Calculated properties

* WO3 (tungsten(VI) oxide) [No. 221], in the unit cell of ReO3: GGA-PBE polycrystalline shear modulus in the Voigt-Reuss-Hill approximation 133.9 GPa, Hill Young's modulus EH 346.1 GPa, c12 59.48 GPa, c44 65.98 GPa, transverse elastic wave velocity in the polycrystal 4.326 km s⁻¹
* ZnSbS [No. 62]: PET-OMat-S (machine-learned potential) polycrystalline shear modulus in the Voigt-Reuss-Hill approximation 11.29 GPa, Hill Young's modulus EH 30.23 GPa, Voigt-Reuss-Hill Poisson ratio ν_VRH 0.339, longitudinal sound speed in the polycrystalline material 3.164 km s⁻¹, transverse elastic wave velocity in the polycrystal 1.561 km s⁻¹, θD^el 175.7 K
* ScGaAl2N4 [No. 123]: PET-OMat-S (machine-learned potential) polycrystalline shear modulus in the Voigt-Reuss-Hill approximation 156.6 GPa, Hill Young's modulus EH 377.6 GPa, c11 437.5 GPa, c12 34.53 GPa, c13 154.0 GPa, c33 369.5 GPa
* SiGe [No. 156]: PET-MAD-S 1.6 (machine-learned potential) polycrystalline shear modulus in the Voigt-Reuss-Hill approximation 47.92 GPa, Hill Young's modulus EH 119.6 GPa, c11 148.3 GPa, c12 51.12 GPa, c13 36.72 GPa, c33 167.2 GPa